| crystal | system | theory | result |
|---|---|---|---|
| vacancy-compensated Ca-doped Hf₀.₇₅Zr₀.₂₅O₂ (monoclinic, P21/c) with 3.12% Ca on cation sites and 1.56% vacancies on O sites | no applied stress, one SQS realization with cell contents Hf₂₃Zr₈CaO₆₃ | r2SCAN+rVV10 | average Bader charge of Ca 1.57 e; average Bader charge of Hf 2.72 e; average Bader charge of Zr 2.68 e; average Bader charge of O -1.36 e |
| tetragonal (P42/nmc) ZrO2 with Ca on 6.25% of the cation sites and Mo on 6.25% of the cation sites | stress-free, one quasi-random Zr28Ca2Mo2O64 cell | r2SCAN+rVV10 | average Bader charge of Ca 1.60 e; average Bader charge of Zr 2.70 e; average Bader charge of Mo 2.82 e; average Bader charge of O -1.32 e |